We ran DFT (r2SCAN) on ThPaSbN2 in I4mm and found that its calculated min. direct gap (incl. SOC) is 0.27 eV.

When PuH₂Cl in R3̄m is calculated with r2SCAN+rVV10, the shear elastic modulus is 25.0 GPa, the Young's modulus is 61.6 GPa, the Poisson's ratio is 0.23, the crystal density is 7.61 g/cm3, the bulk modulus of elasticity is 31.9 GPa and the universal elastic anisotropy (AU) is 3.8.

When CdInAsS in R3m is calculated with r2SCAN+rVV10 shifted to the HSE06 gap, the real part of the refractive index at 589 nm with the electric field perpendicular to c is 3.11 and the RI at 589 nm (along c) is 2.99.

We ran DFT (r2SCAN) on TaNi₃S₄ in P4̄3m and found that its site-resolved magnetic moment (Ni) is 0.82 μB and its site-resolved magnetic moment (S) is 0.11 μB.